Computed values

According to r2SCAN meta-GGA, an atomically thin sheet of PdPtTeSeS2 (remark: doubtful: it includes the strain energy of another functional's geometry) has an energy of mixing from PdPtSe2S2 and PdPtTe2S2 as such sheets of -5.545 meV/atom.